Task: estimate the DD-PBE0 result for low-density amorphous InGaZnO4 (mass density 4.75 g/cm³) containing an H_i defect (remark: a learned potential made the glass; the activation energy is too high, to judge by measurements).
Answer: standard deviation among samples of the long-range migration barrier measured from the deepest site, charge +1 0.20 eV